Within PBE+D4, a (110)-oriented surface of halite (table salt) (film thickness 9.9 Å) is found to have an electron affinity of 1.96 eV. When NaCl (Fm-3m) is measured, the electron affinity is 0.5 eV (single crystal, from Ag vacuum threshold minus Ag contact barrier, internal photoemission threshold).
zinc orthostannate in Pbam was studied in DFT (PBE), where its heat of formation equals -1.47 eV/atom.
A two-dimensional crystal of Bi2Sb4Se6Te3 in C2/m (2-layer) was studied in PBE+D3(BJ), where its average nearest-neighbour interatomic distance equals 2.874 Å, its geometric thickness (center to center of the outermost atoms) equals 16.97 Å and its average spacing between neighboring layers equals 9.658 Å.
the CoFe(11-20) surface in P-6m2 (film thickness 4.8 Å) was studied in DFT (PBEsol), where its average nearest-neighbour interatomic distance equals 2.295 Å, its film thickness (nucleus to nucleus) equals 4.020 Å and its minimum interatomic distance equals 2.280 Å.
Within DFT (PBEsol), the (11-20) surface of InGa4As4Sb in R3m (4.1 Å film) is found to have a specific surface energy of 0.48 J m-2.
Within WC, the (110) surface of InTe in C2/m (12.4 Å film) is found to have an ionization potential of 4.99 eV.
Within PET-OMat-S (machine-learned potential), Fe6CoPtPd2Ni2 in Cm is found to have a heat of formation of -0.06 eV/atom.
Within DFT (PBEsol), NbMoTi2Si4 in Pmm2 is found to have a DOS within ~0.4 eV of EF of 0.531 states/eV per atom.
Within DFT (PBE), a neutral Ge vacancy (next to 5 Ge and 5 Ta) in Ta3Ge5Si in C2 (27-atom cell, from the pure elements) is found to have a formation energy E_f of 1.21 eV.
A two-dimensional crystal of Bi2Sb2SeTe5 in C2/m (number of layers: 1) was studied in hybrid DFT (HSE06), where its theoretical VBM–CBM gap equals 1.07 eV.
The (110) surface of zinc-blende ZnS in F-43m (11.6 Å film) was studied in DFT (PBE), where its specific surface energy equals 0.42 J m-2.
Within PET-OMat-S (machine-learned potential), In substituting for Si in GeSiO4 in Cmmm (1 in 4) is found to have a substitution energy of 5.96 eV.
Within DFT (r2SCAN), the wurtzite gallium(III) arsenide(11-20) surface in P6_3mc (film thickness 4.0 Å) (remark: doubtful: it includes the strain energy of another functional's geometry) is found to have a specific surface energy of 0.53 J m-2. Measurements on GaAs (F-43m) find a surface energy of 0.73 J/m² (single crystal, (110) face, indentation bend fracture).
Within r²SCAN+rVV10, the (100) surface of LaNi2P2 in I4/mmm (4.0 Å film) is found to have a work function Φ of 3.48 eV.
Within DFT (r2SCAN), the CoCu2Ti(110) surface in P4mm (film thickness 8.6 Å) is found to have a theoretical VBM–CBM gap of 0.00 eV.
Within optB88-vdW, the PtPdGeSi(100) surface in Pmn2_1 (film thickness 3.6 Å) is found to have a work function Φ of 4.93 eV.
Sb substituting for Si (next to 3 Ge and 1 Si) in Ge7Si3 in Cm (1 in 9) was studied in DFT (PBEsol), where its substitution energy equals 0.98 eV.
the B2 RuZr(110) surface in Pm-3m (film thickness 6.9 Å) was studied in SevenNet-l3i5 (machine-learned potential), where its specific surface energy equals 1.82 J m-2.
InGa3Se3S in P3m1 was studied in PBE+D3(BJ), where its bulk modulus K equals 30 GPa.
A (100)-oriented surface of rammelsbergite (nickel diarsenide) in Pnnm (film thickness 9.3 Å) was studied in DFT (r2SCAN), where its DOS within ~0.2 eV of EF equals 0.286 states/eV per atom.
The point defect Ga(Ru) in Sr2RuSnO6 in I4/m (1 of 4 replaced) was studied in hybrid DFT (HSE06), where its total magnetic moment per cell equals 7 μB and its max. atomic spin moment ms equals 1.656 μB.
the AlBNP(11-20) surface in P3m1 (film thickness 9.5 Å) was studied in WC, where its ionization potential equals 5.08 eV.
Within DFT (r2SCAN), Cd substituting for Al in SrAlSi in P-6m2 (1 in 8) is found to have a DOS within ~0.4 eV of EF of 0.352 states/eV per atom.
GeHf3Sn2N8 in Pm was studied in DFT (PBE) (remark: doubtful), where its directional harmonic mean hole mass ⟨1/mh*⟩⁻¹ equals 2.176 m0.